Simulation summary

r2SCAN+rVV10 predicts that a single W adatom on Cu(100) with Au in a quarter of its top layer (remark: a lower site may have been missed; functionals disagree on its spin; the added element's arrangement is assumed) has a distance to the nearest Cu atom (at the easiest hop's saddle) of 2.41 Å, a height above the clean surface's outermost atom (at the easiest hop's saddle) of 1.81 Å, a Bader charge (at the easiest hop's saddle) of 0.36 e and a magnitude of its Hirshfeld spin moment (at the easiest hop's saddle) of 3.66 μB.